Computed values

ordered NiPtGe$_{0.5}$Si$_{1.5}$ (Pm), -1.6% strain applied along the [010] axis / GGA-PBE / atomic volume 14.2 Å3/atom
H$_3$NO$_6$Sr$_2$ (P$\bar{6}$2m) / TASK (remark: doubtful: the differences between the cells may be largely numerical noise or rounding) / average electron effective mass 1.93 m₀